Calculated properties

formula	space group	case	method	remark	result	expt.
CoMn8	I4/mmm, #139	-	LDA	not the ground state; doubtful: it includes the strain energy of another functional's geometry	formation energy per atom 0.0 eV per atom	-
tellurium (Te)	P3121, #152	+4.5% shear, axes [0001] and [1-100]	LDA	doubtful: it relaxed to a cell whose proportions differ from the given one's by over 8%	total energy per atom referenced to zero strain 10.76 meV/atom; tangential stress 2.401 GPa	-
TiTa2N	P4/nmm, #129	-	SCAN+rVV10	-	DOS near E_F (about ±0.2 eV) 0.569 states/eV per atom	-
calcium trisulfide (CaS3)	Aea2, #41	(001)-plane biaxial strain: -2.25%, cell clamped out of plane	GAM	-	lowest zone-centre optic mode frequency (negative when imaginary) 23.73 cm⁻¹; ε_∞ (isotropic average) 5.178; directionally averaged long-wavelength refractive index 2.275	-
ordered Sn0.1Si0.9	I-4, #82	-	TASK	-	m_h* (harmonic average over directions) 0.202 m_e	-
Zr4SnPN2	P-6m2, #187	-	GGA-PBEsol	-	formation energy per atom -1.5 eV per atom	-
Na2La4Ta2S11O	P1, #1	-	MACE-MPA-0+D3(BJ) (machine-learned potential)	-	G_H 26.30 GPa; VRH Young's modulus 68.99 GPa; max. Γ phonon freq. (computed cell) 657.3 cm⁻¹; energy relative to the composition-weighted average of NaLa2TaO6 and NaLa2TaS6 in their P21/c forms 17.04 meV/atom; Poisson's ratio (Hill) 0.311; polycrystalline longitudinal sound velocity 4.354 km s⁻¹	-
La2SnN	R-3m, #166	constrained to the Y2SnN lattice	rev-vdW-DF2	-	DOS near E_F (about ±0.2 eV) 0.555 states/eV per atom; mean magnitude of the group velocity on the Fermi surface 4.200 10⁵ m/s	-
iron monoboride (FeB)	Cmcm, #63	-	r²SCAN+SOC	-	magnetic moment 1.0 Bohr magnetons per atom	FeB (Pnma): saturation moment per atom = 0.56 μB (extrapolated to 0 K)
MoRu2Ni2	I4mm, #107	+4.5% shear, axes [001] and [110]	PET-OMat-S (machine-learned potential)	-	total energy per atom referenced to zero strain 13.11 meV/atom; tangential stress 7.148 GPa	-
SrZn	Cmcm, #63	constrained to the SrAl lattice	r²SCAN+D3(BJ)	-	calculated bandgap 0.0 eV	-
ordered In0.75Al0.25Sb0.25As0.75	Pmm2, #25	constrained to the In3AlSbP3 lattice	HSE12+SOC	-	calculated bandgap 1.2 eV	-
LaGaSe2	P21, #4	-	MACE-MPA-0 (machine-learned potential)	without LO-TO splitting	highest optical phonon frequency at Γ 187 cm⁻¹	-
EuAg2Zn2	I4/mmm, #139	constrained to the CaAg2Zn2 lattice	PBEsol+U	-	magnetic moment 1.5 Bohr magnetons per atom	-
Mg2CdZnTe4	Cm	-	MACE-MPA-0+D3(BJ) (machine-learned potential)	-	transverse elastic wave velocity in the polycrystal 1.663 km s⁻¹; Debye temperature from elastic wave velocities 174.5 K	-
SrCaAuAs	F-43m	-	PET-OMAD-S (machine-learned potential)	-	formation energy per atom -0.9 eV per atom	-